Calculated properties

Q: What does PBEsol give for a neutral Zn-on-La antisite (3-fold site) in La2IrAgZn (P-1) (30-atom cell)?
A: The density of states N(E) averaged over approximately EF ± 0.4 eV is 0.662 states/eV per atom.

Q: What does r2SCAN give for a neutral Ga-on-In antisite in Ti2Pd2InGa (P-6m2) (36-atom cell)?
A: The density of states N(E) averaged over approximately EF ± 0.4 eV is 0.689 states/eV per atom.

Q: What does HISS give for Ni substituting for Co in CoPd5 (R32) (1 in 4)?
A: The density of states N(E) averaged over approximately EF ± 0.4 eV is 0.459 states/eV per atom, the spin polarisation of the electronic states near the Fermi level is -54.36 %, the M_tot per cell is 13.96 Bohr magnetons and the largest local magnetic moment (spin contribution) is 2.707 Bohr magnetons.

Q: What does SOGGA11 give for AgCu19 (P-1)?
A: The density of states N(E) averaged over approximately EF ± 0.4 eV is 0.301 states/eV per atom.